DFT results

Q: What does optB88-vdW give for bcc Ta (remark: doubtful: it includes the strain energy of another functional's geometry)?
A: The ΔE (vs. Cccm phase) is -97.34 meV atom⁻¹.